WSiO4(110) [I4_1md] (4.3 Å slab) was studied in MACE-MPA-0 (machine-learned potential), where its surface energy γ equals 0.64 J m⁻². Within SevenNet-l3i5+D3(BJ) (machine-learned potential), CdZnTe2(11-20) [R3m] (4.4 Å slab) is found to have a surface energy γ of 0.31 J m⁻². Within CHGNet 0.3.0 (machine-learned potential), Heusler LuAu2In(110) (9.8 Å slab) is found to have a surface energy γ of 0.38 J m⁻². Ga2S2Te(100) [I4_1md] (10.8 Å slab) was studied in PBE+D3(BJ) (remark: doubtful: it includes the strain energy of another functional's geometry), where its surface energy γ equals 0.86 J m⁻². Within PBE, wurtzite aluminum arsenide(11-20) (8.1 Å slab) is found to have a surface energy γ of 0.63 J m⁻². Within PBEsol, beta-nickel diarsenide(010) (14.4 Å slab) is found to have a surface energy γ of 1.16 J m⁻². Within PBE, the (110) surface of MoNiSi [F-43m] (7.9 Å film) is found to have a surface energy γ of 1.70 J m⁻². The (10-10) surface of Mg2CdO3 [P-3m1] (7.9 Å film) was studied in revPBE (remark: doubtful: it includes the strain energy of another functional's geometry), where its surface energy γ equals 2.19 J m⁻².